DFT results

Al2InGaO6 (space group P-6m2) | PBE (remark: without LO-TO splitting) | ω_max(Γ): 837 cm-1
Na2TaNbO6 (space group P4/m) | r2SCAN | calculated band gap: 2.33 eV